GeSc2Se2Te2, 2D slab, two layers, turned 180°, Se over Te
functional: rev-vdW-DF2
remark: doubtful
vacuum work function: 5.42 eV

orthorhombic Nb2Ta2C2TeS (Pmn21), 2 + 2 superlattice
functional: DFT (PBE)
average distance from S to its 6 nearest neighbors: 2.566 Å